Pb solute at the Σ5(210)[001] STGB in fcc Cu, substitutional at a Cu site 1.1 Å from the GB plane, one solute per 0.86 nm² by DFT (r2SCAN) (remark: this method missed its lab check) → segregation energy relative to a substitutional site in bulk Cu (negative = favorable segregation) -0.61 eV